First-principles data

Calculations on substitutional In on an Si site near the amorphous SiO$_{2}$/amorphous InGaZnO$_{4}$ interface (distance to interface 2 = 2.1 Å, in a-SiO$_{2}$, O coordination number 4) with TASK (remark: one site in one model; one charge is only metastable; includes a wider rearrangement of the stack; not converged with the cell's size; the same calculation in HSE06 missed its lab check) yield a transition level above valence band of amorphous InGaZnO4 (0/-1) of -0.13 eV.

With TASK, we obtain for substitutional Al on an Ga site near the amorphous Al$_{2}$O$_{3}$/amorphous InGaZnO$_{4}$ interface (distance to interface 1 = 2.2 Å, in a-InGaZnO$_{4}$, O coordination number 5) (remark: one site in one model; one charge is only metastable; includes a wider rearrangement of the stack; the same calculation in HSE06 missed its lab check) a transition level above valence band of amorphous InGaZnO4 (+1/0) of -0.32 eV.